Formula  Space group  System  Method  Result
chalcopyrite CdGeAs2  I-42d  -  PET-OMAD-S (machine-learned potential)  V/N 25 Å3/atom
In3Al2P5 (indium aluminum phosphide)  I-4m2, #119  (001) in-plane biaxial strain of -1%  rVV10  energy relative to the unstrained structure 1.519 meV/atom; average in-plane normal stress (+ tensile, − compressive) -1.003 GPa
Ti2PtCuAl2 intermetallic  P-6m2, #187  -  LDA  D(E) averaged from about 0.2 eV below to about 0.2 eV above EF 0.863 states/eV per atom
Ta4ON  I-4m2, #119  -  GGA-PBEsol  D(E) averaged from about 0.2 eV below to about 0.2 eV above EF 0.422 states/eV per atom; Hill-averaged shear modulus GH 128.3 GPa; Young's modulus (Voigt–Reuss–Hill average) 333.9 GPa; elastic constant C11 514.3 GPa; elastic constant C12 138.6 GPa; elastic constant C13 195.0 GPa